First-principles data

B2 RuAl (Pm-3m), r2SCAN structure | r2SCAN + spin-orbit coupling | mean Fermi velocity 7.21 ×10⁵ m/s
gaseous Mo(iPrCp)2H2 | ωB97M-V//PBE0-D3(BJ) | ground-state spin multiplicity 1
monoclinic HfO$_2$, Ni substituting for Hf (Ni$_{Hf}$) | r2SCAN meta-GGA | local moment on the Ni atom (charge -1, in its PAW sphere) 0.95 μB | local moment on the Ni atom (charge -2, in its PAW sphere) 1.67 μB | local moment on the Ni atom (charge -3, in its PAW sphere) 0.95 μB
one Pd atom on free-standing pristine monolayer h-BN, at 2% biaxial tension | r2SCAN+rVV10 (remark: this method missed its lab check) | binding energy (at its deepest site, against the free atom, positive if bound) 1.39 eV | energy relative to the free atom (at the transition state for passing through) 5.46 eV | energy relative to bulk Pd (at its deepest site) 3.04 eV | energy relative to bulk Pd (at the transition state for passing through) 9.90 eV
a-In-Zn-O (cation ratio In:Zn = 1:1), O atom (bonded to 2 In and 2 Zn at 1.97 to 2.28 Å) (the higher in coupling of 2 such), melt-quench model no. 1, without defects | r2SCAN with semicore states (remark: such values missed their lab check; a learned potential made the glass) | quadrupole coupling C_Q of ¹⁷O 2.60 MHz
PdCd (P4/mmm, No. 123), DFT-r2SCAN optimised crystal structure | r2SCAN meta-GGA | product ρλ of resistivity and mean free path (constant mean free path, along a) 14.6 ×10⁻¹⁶ Ω m² | product ρλ of resistivity and mean free path (constant mean free path, along c) 8.53 ×10⁻¹⁶ Ω m² | product ρλ of resistivity and mean free path (constant mean free path, from the conductivity's mean over directions) 11.8 ×10⁻¹⁶ Ω m²
gaseous SnCl3(NHtBu), name: (tert-butylamido)trichlorotin | binary-encounter-Bethe (BEB) theory on Hartree-Fock orbitals with an ωB97M-V threshold (remark: not checked against measurements) | peak total electron-impact ionization cross section 24.1 Å² | electron energy at the peak of the ionization cross section 74 eV
interstitial C near the interface of SiO2 on 4H-SiC(11-20), 0.9 Å into the amorphous SiO2 from interface 1, bonded to 1 C + 2 Si at charge +2, bonded to 1 C + 2 Si at charge -2 | r2SCAN meta-GGA (remark: one site in one model; includes a wider rearrangement of the stack; the defect moves or rebonds away from this site; the same calculation in HSE06 missed its lab check) | effective correlation energy U (charge 0) 1.22 eV
single interstitial Al atom in a-Y$_2$O$_3$, Fermi level at the middle of the band gap | PBEsol on r2SCAN geometries (remark: not checked against measurements; a learned potential made the glass) | most stable charge state 3 e
the reaction MoO2F2* + B* → MoO2F* + BF* on Mo(110) | optB88-vdW//rev-vdW-DF2 (remark: this method puts whole depositions too far uphill) | reaction energy (each species adsorbed separately) -0.62 eV
tetragonal (P42/nmc) phase of Hf$_{0.5}$Zr$_{0.5}$O$_2$ doped with Tb on 12.5% of cation sites, with 3.12% of the O sites vacant for charge compensation, zero pressure, one Hf$_{14}$Zr$_{14}$Tb$_4$O$_{62}$ SQS | r2SCAN+rVV10 (remark: the tetragonal cell is distorted, and is tetragonal only on average; nearer to cubic than to tetragonal) | effective coordination number of Tb 7.5 | mean bond length of Tb 2.337 Å | effective coordination number of Hf 6.7 | mean bond length of Hf 2.133 Å | effective coordination number of Zr 7.0 | mean bond length of Zr 2.168 Å
reaction Al(Cp)* → Al* + (Cp)* on Al/Rh-terminated RhAl(110) | r2SCAN+rVV10//rev-vdW-DF2 (remark: the same calculation in rev-vdW-DF2 missed its lab check; DFT didn't follow the whole path) | activation barrier from the adsorbed reactant 1.10 eV | energy of the transition state relative to the gas-phase reactant -2.50 eV
α-quartz SiO$_2$ (P3$_2$21, No. 154), C-Cu pair (C$_{Si}$–Cu$_{i}$), charge +1, atom: Cu with 4 O at 2.06 to 2.14 Å and 1 C at 2.66 Å, part of the defect | r2SCAN ΔSCF (remark: such values missed their lab check, which had only other elements) | core-level Cu 2p binding-energy shift (relative to interstitial Cu at charge +1) -0.49 eV | initial-state part of the Cu 2p shift (relative to interstitial Cu at charge +1) -0.70 eV | final-state (screening) part of the Cu 2p shift (relative to interstitial Cu at charge +1) 0.21 eV
Ru(CH$_2$CHCCH$_2$)/Ru(10$\bar{1}$5) adsorption system | RPBE//rev-vdW-DF2 (remark: the same calculation in rev-vdW-DF2 missed its lab check) | formation energy (against Ru(s), CH4(g) and H2(g)) 4.38 eV
Si-substituted Pca2₁ ZrO$_2$, 3.12% of cation sites, all stresses relaxed to zero, one SQS model Zr$_{31}$SiO$_{64}$, homogeneous (not domain-wall) switching with polar and spacer layers swapped | DFT (PBEsol) (remark: the same calculation in r2SCAN+rVV10 missed its lab check; real films switch at far lower fields) | intrinsic coercive field from the path's steepest slope (forward) 8.3 MV/cm | intrinsic coercive field from the path's steepest slope (backward) 8.4 MV/cm
SiH$_2$ adsorbate on the Co/Si-terminated CoSi(100) slab with a pre-existing Si adlayer of 12.8 atoms nm⁻², periodic surface cell of 1.17 square nanometres | rev-vdW-DF2 | shortest bond from adsorbate Si to surface Si 2.32 Å | longest Si-H bond length within the adsorbate 1.50 Å